Simulation summary

* NiZnAs [P4/nmm], (001) surface plane, 22.1 Å thick film: r2SCAN surface energy 1.0 J/m²